DFT results

Calculations on the (10-10) surface of K2HgAs [P63/mmc] (9.0 Å film) with DFT-PBEsol yield an ionization energy of 2.40 eV. With DFT-PBEsol, we obtain for a (100)-oriented monoclinic CoIrGeSi surface [No. 4] (4.6 Å film) an ionization energy of 4.86 eV. Calculations on a (001)-oriented gamma-TaNO surface (12.8 Å film) with DFT-PBE yield an ionization energy of 5.92 eV. Calculations on a (110)-oriented zinc-blende boron phosphide surface [No. 216] (14.4 Å film) with DFT-r2SCAN yield an ionization energy of 5.69 eV. With DFT-PBEsol, we obtain for a (11-20)-oriented hexagonal SrKCO3F surface [No. 187] (5.2 Å film) an ionization energy of 5.31 eV. With optB88-vdW, we obtain for a two-dimensional (2D) nanosheet of trigonal GaInSSe [No. 156] (2 layers) (remark: doubtful) an ionization energy of 5.90 eV. Calculations on a sheet of Al4TeSeS2 with DFT-r2SCAN (remark: doubtful) yield an ionization energy of 5.67 eV. Calculations on a (11-20)-oriented trigonal ZnBeSe2 surface [No. 156] (3.9 Å film) with RPBE yield an ionization energy of 6.06 eV.